Calculated properties

With DFT-r2SCAN, we obtain for lead borophosphate (P3₁21, No. 152) (remark: has imaginary modes) a lowest phonon frequency ω_min (imaginary shown as negative) of -33 cm^-1, a maximum phonon wavenumber of 1225 cm^-1 and a highest Γ-point LO phonon wavenumber of 1225 cm^-1.